Calculated properties

Hf2Nb9Tc (space group Pmm2) was studied in PBEsol with the coupling to phonons, with spin-orbit coupling, where its Sommerfeld coefficient γ, with spin-orbit coupling equals 80.86 mJ/(mol K²).

Ac3ThBi4 (space group Pm-3m) was studied in PBEsol with the coupling to phonons, with spin-orbit coupling, where its Sommerfeld coefficient γ, with spin-orbit coupling equals 9.25 mJ/(mol K²).